DFT results

Q: What does PBEsol give for rhenium ditelluride in Pa3̄, cubic?
A: The formation energy is 0.19 eV per atom.

Task: estimate the r2SCAN result for PtNi₈ in I4/mmm, tetragonal.
Answer: formation energy -0.03 eV per atom

Task: estimate the PET-OMat-S (machine-learned potential) result for Nb3CrAl2C2 in P3m1.
Answer: formation energy -0.41 eV per atom

Task: estimate the PET-MAD-S 1.6+D3(BJ) (machine-learned potential) result for MgHgZn2Te2Se2 in P1.
Answer: formation energy -0.71 eV per atom

Task: estimate the HSE06 result for Mo2Co5Rh in Amm2 (remark: doubtful: it includes the strain energy of another functional's geometry).
Answer: formation energy 0.20 eV per atom

Task: estimate the PET-OMat-S+D3(BJ) (machine-learned potential) result for CaBiTe2Br in C2/m.
Answer: formation energy -1.05 eV per atom

Task: estimate the WC result for molybdenum trioxide in P4/nmm, tetragonal.
Answer: formation energy -1.95 eV per atom
When MoO3 (Pnma) is measured, the formation enthalpy is -755.3 kJ/mol (298 K).

Q: What does MS0 give for In₄Al₂P₃Sb₂As in R3, rhombohedral (remark: doubtful: it includes the strain energy of another functional's geometry)?
A: The formation energy is -0.25 eV per atom.

Task: estimate the PBEsol result for TiO2(B) in C2/m.
Answer: formation energy -3.16 eV per atom
When TiO2 (rutile, P42/mnm) is measured, the formation enthalpy is -945 kJ/mol (298.15 K).

Task: estimate the MS2 result for Hf₃W₃C₄Si₂ in P3m1, trigonal (remark: doubtful: it includes the strain energy of another functional's geometry).
Answer: formation energy -0.32 eV per atom

Task: estimate the r2SCAN result for Mn₃Al₂B₂ in Cmmm, orthorhombic (remark: doubtful).
Answer: formation energy -0.34 eV per atom

Q: What does LDA give for SrGaF₅ in C2/c, monoclinic (remark: doubtful: it includes the strain energy of another functional's geometry)?
A: The formation energy is -3.49 eV per atom.

Task: estimate the SevenNet-l3i5 (machine-learned potential) result for La₂Y₂BiSb in Imma, orthorhombic.
Answer: formation energy -0.81 eV per atom

Task: estimate the r²SCAN+rVV10 result for FePt₂Pd₂Ni₃ in P2/m, monoclinic.
Answer: formation energy -0.08 eV per atom

Q: What does HSE06 give for Sn₄MgZnO₆ in Pm, monoclinic?
A: The formation energy is -1.39 eV per atom.

Task: estimate the SevenNet-0 (machine-learned potential) result for Ag₅PdAl in P1, triclinic.
Answer: formation energy -0.14 eV per atom

Task: estimate the r2SCAN result for PbSn5S6 in C2/m.
Answer: formation energy -0.44 eV per atom

Task: estimate the GAM result for RbCl₂F in Cm, monoclinic (remark: doubtful: it includes the strain energy of another functional's geometry).
Answer: formation energy -1.34 eV per atom

Task: estimate the r2SCAN result for GaSiO₃ in P3̄1m, trigonal.
Answer: formation energy -2.49 eV per atom

Q: What does rMS-RPBEl give for Pt₅NiCu₆ in Immm, orthorhombic (remark: doubtful: it includes the strain energy of another functional's geometry)?
A: The formation energy is -0.10 eV per atom.

Task: estimate the SG4 result for Cu₂InGaS₄ in I4̄2m, tetragonal.
Answer: formation energy -0.50 eV per atom

Q: What does PET-OMAD-S (machine-learned potential) give for BaMg₆Ag₃Au in P6̄m2, hexagonal?
A: The formation energy is -0.29 eV per atom.

Q: What does r²SCAN+rVV10 give for Co4W2Si3Ge in Amm2?
A: The formation energy is 0.04 eV per atom.

Q: What does MS2 give for Zr₃Ta₃Ir₂ in R32, rhombohedral (remark: doubtful: it includes the strain energy of another functional's geometry)?
A: The formation energy is -0.39 eV per atom.